Formula  Space group  System  Method  Remark  Result
ScCdInO4  R3m, no. 160  -  DFT (PBEsol)  -  theoretical width of the largest electronic gap close to EF 1.234 eV; theoretical E_LUMO − E_HOMO 1.234 eV
(001) FeB-type YPt surface  Pnma, no. 62  film thickness 11.0 Å  r2SCAN meta-GGA  doubtful: it includes the strain energy of another functional's geometry  E_surf 1.5 J/m²
InBP2  P3m1  -  DFT (PBE)  -  volume 18 A^3/atom
TaNb3AsP3  Cm  (010) surface, 8.4 Å film  r2SCAN meta-GGA  -  N(E) within ~0.2 eV of EF 0.580 states/eV per atom